- wurtzite GaN (P63mc), Cd on Ga's site next to Si on Ga's site, charge +1, spin 1/2, about C1 symmetry, nucleus: N with 3 Ga at 1.90 to 1.93 Å and 1 Cd at 2.13 Å, 3.53 Å from the atom with the most spin: DD-PBE0 on HSE06 geometries isotropic ¹⁴N hyperfine coupling a 2.19 MHz, axial ¹⁴N hyperfine coupling b (A∥ = a + 2b) 4.03 MHz, quadrupole coupling eQVzz/h of ¹⁴N 0.61 MHz, net spin on the atom (in its Voronoi cell) 0.076 electrons
- alpha-Al2O3, Ta_{i}, charge +2, spin 1/2, about Ci symmetry, nucleus: Ta with 6 O at 2.08 to 2.11 Å and 2 Al at 2.33 Å, part of the defect and with the most spin: PBEsol on HSE06 geometries (remark: this charge is never the stable one) net spin on the atom (in its Voronoi cell) 0.638 electrons
- HfZrO4 (Pc), V_{Zr}-W_{Hf} complex, polar orthorhombic phase, Hf and Zr in alternate (001) planes, charge -3, spin 1/2, about C1 symmetry, nucleus: Hf with 7 O at 1.98 to 2.36 Å, 3.74 Å from the atom with the most spin: PBEsol on HSE06 geometries (remark: hardly checked against measurements for such a metal; the isotropic part lacks core polarization) isotropic ¹⁷⁷Hf hyperfine coupling a 3.46 MHz, axial ¹⁷⁷Hf hyperfine coupling b (A∥ = a + 2b) 0.56 MHz
- reaction Rh(CH2CHCH2)(CO)2* → Rh(CO)2* + CH2CHCH2* on Si-terminated MnP-type RhSi(011) (axes b < a < c) precovered with 7.6 I per nm², 1.58 nm² cell: r2SCAN+rVV10//rev-vdW-DF2 (remark: the same calculation in rev-vdW-DF2 missed its lab check on clean surfaces' barriers; an adsorbed state may be short-lived; the surface itself rearranges; the layer rearranges into a higher form than its reference, and a lower one may exist; only an estimate, as no saddle converged) activation barrier from the adsorbed reactant 2.74 eV
- SiBr2I2* → SiBrI2* + Br* on the Mo/Si-terminated (110) surface of tetragonal MoSi2: harmonic transition-state theory on rev-vdW-DF2 (remark: this method missed its lab check on barriers; the barrier may be too low, as DFT didn't follow the whole path) log10 of the forward rate constant in s⁻¹ (200 °C) 9.9, log10 of the forward rate constant in s⁻¹ (300 °C) 10.4, log10 of the forward rate constant in s⁻¹ (400 °C) 10.7, log10 of the backward rate constant in s⁻¹ (300 °C, per site at unit coverages) 3.0, log10 of the reaction probability per collision from the gas (300 °C) 0.0
- aqueous species Hf(C2H5O2)(OH)5²⁻, octahedral, singlet, ligand bound by 1 alcohol O, protonated at alcohol O; ligand, in any protonation state: ethylene glycol: B3LYP-D4/C-PCM with 12 explicit outer waters mean bond length from Hf to the ligand's alcohol O 2.050 Å, mean bond length from Hf to hydroxide 2.130 Å, number of hydrogen bonds donated to the outer waters 5, number of hydrogen bonds accepted from the outer waters 11
- excess chlorine atom in a-Mo2C, in one cell, at the most stable site, with nearby atoms Mo 2.34, Mo 2.38, Mo 2.38, Mo 2.45, Mo 2.95 Å away, without zero-point energy: PBEsol on rescaled r2SCAN geometries (remark: not checked against measurements; the glass itself settled at a site, which makes this unsure; a site's energy may be too low, if the glass itself settled; a most stable site has a host atom moved to another place, and a lower one may have been missed; a learned potential made the glass) solution energy at the most stable site (per atom, from Cl2 gas) 0.78 eV
- reaction Cu(hfac)(cod)(g) → Cu(s) + 41/4 C(s) + CO2(g) + 7/4 CH4(g) + 6 HF(g), cod: 1,5-cyclooctadiene, hfac: hexafluoroacetylacetonate: optB88-vdW//rev-vdW-DF2 (remark: this method missed its lab check, putting depositions too far uphill) electronic reaction energy -5.81 eV, reaction free energy with each gas at 1 bar (200 °C) -11.36 eV, reaction free energy with each gas at 1 bar (300 °C) -12.41 eV, reaction free energy with each gas at 1 bar (400 °C) -13.46 eV
- α-quartz SiO2, H_{i}-C_{Si} complex, net spin 0 μB at charge +1 and 1 μB at charge 0, in a metastable form at charge +1: DD-r2SCAN (remark: it has rearranged away from the named sites; one charge is never the lowest (negative U)) transition level above valence band (+1/0) 6.49 eV, transition level below conduction band (+1/0) 4.09 eV
- heavily Se-doped In2O3 (Ia-3) with 3.12% substitution on the In sublattice (9.5×10²⁰ cm⁻³), periodic array of neutral dopants, site beside 6 O, at the undoped r2SCAN lattice, site symmetry 1: r2SCAN (remark: not checked against measurements; another form is close in energy, and other methods may prefer it) linear lattice strain per dopant density 2.03 Å³, calculated change in the band gap from the dopants' lattice strain alone -0.033 eV
- zinc-blende AlP (F-43m), interstitial F, charge -1: r2SCAN (remark: rough, as an atom is too loosely held to be harmonic) on-site force constant of F (softest direction) 3.9 eV/Å², on-site force constant of F (intermediate direction) 5.3 eV/Å², on-site force constant of F (stiffest direction) 6.0 eV/Å²
- Ti2N (P42/mnm), I trapped at a vacancy of Ti: RPBE on rescaled r2SCAN geometries (remark: not checked against measurements; the lowest interstitial has a host atom off its site, which may take a high barrier to reach; in the undisturbed crystal it would dissolve less, bind to vacancies more strongly and perhaps move faster; the small cell strains the interstitial, raising its energy) log10 of the vacancies per host atom needed to trap half of the I (100 °C) -70.3, log10 of the vacancies per host atom needed to trap half of the I (400 °C) -39.2, log10 of the vacancies per host atom needed to trap half of the I (800 °C) -24.8
- amorphous phase of Y2Si2O7, reaction Y-O + NH3 → Y-NH2 + H-O of one molecule with one Y-O bond, mean over 3 typical bonds: r2SCAN+rVV10 (remark: barely checked against measurements; a learned potential made the glass; probably about 0.2 eV too low, to judge by coupled cluster on molecules; the search is unsure in glasses with a metal; at some sites the attacked bond doesn't fully break) transition-state energy (relative to the free gas and the empty glass) 2.40 eV
- gas-phase PH3 activation by Rh(CH2CHCH2)(CO)2 through oxidative addition to yield RhH(CH2CHCH2)(PH2)(CO)2: ωB97M-V//ωB97X-D3(BJ) (remark: this method missed its lab check on activation energies; part of the path wasn't followed, so the barrier may be higher) transition-state enthalpy at 298 K (relative to the separated reactants, singlet path) 39.0 kJ/mol
- hydroxylated m-ZrO2(001) at a bridging OH coverage of 7.5 nm⁻², surface Zr atom (bonded to 6 O, and to O of the adsorbate; 1.0 Å below the adsorbate-free surface's top heavy atom) beside the adsorbed product of the step O-H* + AlMe2(OiPr) → O-AlMe(OiPr)* + CH4, coverage 0.93 per nm²: HSE06 ΔSCF on r2SCAN+rVV10 geometries (remark: its lab check passed, but had no case like this; its calibration, in a metal, may not carry over; the product may have lower forms; less sure for a transition metal in a compound) core-level Zr 3d5/2 binding energy (from the vacuum level of the adsorbate-free surface, calibrated to one measured line) 186.60 eV
- Ru(0001)-p(2×2)-O (θ = 1/4, hcp sites), C atom (bonded to 3 H and Si; C-Si 1.86 Å; one of 4 alike) of intact adsorbed SiMe3(NHSiMe3), coverage 0.99 per nm²: RPBE ΔSCF on r2SCAN+rVV10 geometries (remark: not checked against measurements; the hole is probably overscreened in this small cell) core-level C 1s binding-energy shift (relative to C bonded to 3 H and Si in gaseous SiMe3(NHSiMe3), after adding the adsorbate-free surface's work function) -0.31 eV